Calculations on murdochite-type Ni6MnO8 in Fm-3m with r2SCAN+U yield a ρ of 6.14 g cm⁻³ and a signed distance to the hull of all other phases (positive above) of 1 meV/atom.

Calculations on K2Ca4Si8O21 in P-1 with HSE06 yield a calculated minimum direct band gap of 6.41 eV.

With r2SCAN, we obtain for AlFe2Tb in P-3m1 (remark: 4f moments left out) a magnetic moment per atom of 1.08 μB/atom.

With r2SCAN, we obtain for SnTi3O in Pm-3m a magnetic moment per atom of 0.67 μB/atom.

With r2SCAN+rVV10, we obtain for MnCd2Te3 in Imm2 an atomic volume of 33.4 Å3/atom.

Calculations on Cu3Ho2RbS5 in Cmcm with HSE06 (remark: 4f levels left out) yield a calculated electronic band gap of 2.40 eV.

With HSE06, we obtain for LaPS3 in Pna21 a calculated minimum direct band gap of 2.42 eV.

With AFQMC on cohesion (against r2SCAN), we obtain for indium trifluoride in R-3c a cohesive energy correction ΔE_coh from AFQMC of -0.03 eV/atom.

Calculations on Sr2Sn in Pnma with r2SCAN yield a magnetic moment per atom of 0.00 μB/atom.

Calculations on MgZrO3 in R3c with r2SCAN yield a ρ of 4.73 g cm⁻³, a signed distance to the hull of all other phases (positive above) of 48 meV/atom and an E_coh of 6.57 eV/atom.

With r2SCAN, we obtain for beta-AgVO3 in Cm a calculated electronic band gap of 1.74 eV.

Calculations on NiAs-type niobium(II) sulfide in P63/mmc with r2SCAN yield a formation energy of -1.07 eV/atom.

Calculations on a (203)-oriented surface of Al5Mn4 in C2/m with r2SCAN yield a vacuum work function of 4.50 eV.

With r2SCAN, we obtain for Au3Ag2 in P4/m an atomic volume of 17.4 Å3/atom.

With r2SCAN, we obtain for nickel(II) metaborate in C2/c a rigidity modulus of 126 GPa and a Young's modulus (Y) of 315 GPa.

With HSE06, we obtain for InGeS3 in P-31m a calculated minimum direct band gap of 2.65 eV.

With r2SCAN, we obtain for a (111)-oriented surface of CaLiSb in F-43m (remark: may be polar) a specific surface energy of 0.56 J/m^2.

Calculations on the (0001) surface of SrPd4Si in P6/mmm with r2SCAN yield a specific surface energy of 1.18 J/m^2.

Calculations on dolomite calcium magnesium dicarbonate with r2SCAN+rVV10 yield a formation energy of -2.37 eV/atom. Experimentally, it has a formation enthalpy of -2328 kJ/mol (dolomite, 298 K).

Calculations on Ga12RuY4 in Im-3m with r2SCAN yield an atomic volume of 18.5 Å3/atom.

With PBEsol+DMFT at 600 K, we obtain for triiron tetraoxide in Imma a magnetic-ion contribution to the states at the poorer edge of that gap of 63 %.

With r2SCAN, we obtain for a (110)-oriented surface of τ-manganese aluminum in P4/mmm a vacuum work function of 4.55 eV.

Calculations on NpNaO4 in Cmmm with r2SCAN yield a calculated minimum direct band gap of 1.28 eV.

With diffusion Monte Carlo on cohesion (with LDA's fixed nodes, against r2SCAN+rVV10), we obtain for paraelectric SbSI in Pnma a DMC correction to the cohesive energy of -0.19 eV/atom.